First-principles data

compound; system; functional; remark; maximum Cl-Si bond length within the adsorbate [Å]; silicon–hydrogen bond length in the adsorbate [Å]
SiHCl3 adsorbed on Si-terminated PtSi(011) (axes b < a < c) precovered with 3.8 PF3 per nm²; 1.58 nm² surface supercell; rev-vdW-DF2; the layer has a lower arrangement that the search missed; 2.06; 1.47
SiH2Cl2* on Ni/Si-terminated NiSi(111) bearing 1.9 pre-adsorbed N,N′-dimethylacetamidinate (Me-amd) ligands per nm²; 1.54 nm² cell, Me-amd: N,N'-dimethylacetamidinate; rev-vdW-DF2; "an adsorbed state may be short-lived; the search may have missed a lower arrangement of the layer"; 2.08; 1.48
SiHCl3 adsorbed on Ru/Si-terminated CsCl-type RuSi(110) precovered with 2.1 tmm per nm²; 0.97 nm² cell, tmm: trimethylenemethane; rev-vdW-DF2; it may split as it lands; 2.06; 1.50